{"formula": "interstitial hydrogen close to the interface between Al2O3 and Al0.25Ga0.75N(0001)", "case": "Ga-face (0001) Al0.25Ga0.75N/amorphous Al2O3 interface 1, 3.8 Å on the a-Al2O3 side, bonded to 1 O in charge state +1, to 2 Al in charge state -1", "xc": "r²SCAN", "remark": "one site in one model; its depth differs with its charge; the same calculation in HSE06 missed its lab check", "transition level above valence band of Al0.25Ga0.75N (+1/-1) [eV]": 2.39}
{"formula": "N vacancy near the interface of a Si3N4 layer on the polar faces of Al0.25Ga0.75N", "case": "interface 2, Al0.25Ga0.75N (000-1) (N face)/amorphous Si3N4, d = 2.3 Å into the Si3N4, site bonded to 3 Si atoms", "xc": "TASK", "remark": "one site in one model; one charge is only metastable; the glass itself may hold the carrier; the defect moves or rebonds away from this site; includes a wider rearrangement of the stack; a lower state of another sort isn't counted; not converged with the cell's size; the same calculation in HSE06 missed its lab check", "transition level above valence band of Al0.25Ga0.75N (+3/+2) [eV]": 3.78}